Calculated properties

tetragonal barium silver antimonide (BaAg$_{2}$Sb$_{2}$) in P4/nmm, (110) surface, film 9.5 angstroms in thickness
functional: DFT (PBEsol)
surface formation energy: 0.67 J/m²

tetragonal intermetallic MgY$_{2}$Sc(110) in P4mm, film 14.9 angstroms in thickness
functional: r2SCAN meta-GGA
avg. NN distance r$_{NN}$: 3.160 Å
film thickness measured between the outermost atomic centers: 12.88 Å
min. internuclear distance: 2.980 Å

trigonal Sn$_{2}$Sb$_{2}$Se$_{5}$ in P-3m1
functional: B3PW91
calculated largest eigenvalue gap in the neighborhood of the Fermi level: 0.850 eV
calculated ε(lowest unoccupied) − ε(highest occupied): 0.850 eV

tetragonal intermetallic CuGa$_{4}$Al in I4/mcm, neutral Al vacancy, 24-site supercell
functional: BEEF-vdW
density of electronic states g(E) within roughly 0.4 eV on either side of the Fermi level: 0.300 states/eV per atom

Hf$_{3}$Zr$_{2}$S$_{9}$Te, Sb dopant on a S site (site 3 of 9) in a sheet, 1 out of 18
functional: optB88-vdW
remark: doubtful
work function φ: 5.56 eV

rhombohedral indium aluminum antimonide (InAlSb$_{2}$) in R3m, neutral Sb vacancy (next to 1 Al and 3 In), 32-atom simulation cell, with respect to the elemental phases
functional: r2SCAN meta-GGA
remark: doubtful
ΔE$_{f}$: 2.69 eV

orthorhombic barium silver aluminum selenide (BaAg$_{2}$AlSe$_{4}$) in I222, (010) surface, film 10.7 angstroms in thickness
functional: r2SCAN meta-GGA
surface formation energy: 0.37 J/m²

monoclinic intermetallic Ba$_{3}$Zn$_{2}$Pb$_{4}$ in C2/m
functional: DFT (PBEsol)
calculated band gap: 0.00 eV

Ti2Se3 in R-3, neutral Ti vacancy (site 2 of 3), 30-atom cell
functional: r2SCAN meta-GGA
average outward displacement of the defect's nearest neighbors: 0.008 Å
maximum displacement of a host atom from its unrelaxed position: 0.118 Å

NpP in Fm-3m, Ta substituting for Np, 1 in 16
functional: MACE-MPA-0 (machine-learned potential)
substitution energy: 0.48 eV

alpha-Sr2VO4 in I4/mmm, La substituting for Sr, 1 in 10
functional: r2SCAN meta-GGA
lattice parameter a: 3.801 Å
lattice constant c: 12.72 Å
average distance from the dopant site to its 9 nearest neighbors: 2.598 Å
relative variation of the volume per atom: 0.489 %

tetragonal Ti$_{2}$SiAsTe$_{2}$ in P-4m2
functional: r²SCAN+D3(BJ)
density of electronic states g(E) within roughly 0.2 eV on either side of the Fermi level: 0.333 states/eV per atom

monoclinic intermetallic Co$_{3}$Pt$_{4}$Ni$_{2}$ in C2/m
functional: r2SCAN meta-GGA
net spin moment: 1.03 μB per atom

Ge3Si in Pmma, As substituting for Ge (site 1 of 3), 1 in 24
functional: HSE06 hybrid DFT
calculated largest eigenvalue gap in the neighborhood of the Fermi level: 0.513 eV
calculated ε(lowest unoccupied) − ε(highest occupied): 0.000 eV

Sn3Ge3N8 in Imm2
functional: HLE16
conduction-band effective mass: 0.14 m0

tetragonal intermetallic ScHfPd$_{6}$ in P4/mmm, Cd dopant on a Pd site (next to 4 Hf and 8 Pd), 1 out of 24
functional: r²SCAN+rVV10
remark: doubtful: the average over energy may be far from the value at the Fermi level itself, and can even change the other way
density of electronic states g(E) within roughly 0.4 eV on either side of the Fermi level: 0.153 states/eV per atom